Computed values

Mo(111) with adsorbed CH$_2$CHCCH was studied in detailed balance with unit sticking on rev-vdW-DF2 (remark: this method missed its lab check on binding energies), where its log10(k$_d$/s⁻¹) for desorption at 200 °C equals -24.8, its log10(k$_d$/s⁻¹) for desorption at 300 °C equals -17.1 and its log10(k$_d$/s⁻¹) for desorption at 400 °C equals -11.8. Within detailed balance with unit sticking on optB88-vdW//rev-vdW-DF2, Ru(0001) with adsorbed Al(CH$_3$)F$_2$ (remark: the same calculation in rev-vdW-DF2 missed its lab check on binding energies; some starts fell apart, so it may be short-lived) is found to have a log10(k$_d$/s⁻¹) for desorption at 200 °C of 2.2, a log10(k$_d$/s⁻¹) for desorption at 300 °C of 4.8 and a log10(k$_d$/s⁻¹) for desorption at 400 °C of 6.5. SiBr$_2$* on Si-terminated t-MoSi$_2$(112) was studied in detailed balance with unit sticking on r2SCAN+rVV10//rev-vdW-DF2 (remark: the same calculation in rev-vdW-DF2 missed its lab check on binding energies), where its log10(k$_d$/s⁻¹) for desorption at 200 °C equals -9.2, its log10(k$_d$/s⁻¹) for desorption at 300 °C equals -4.7 and its log10(k$_d$/s⁻¹) for desorption at 400 °C equals -1.5.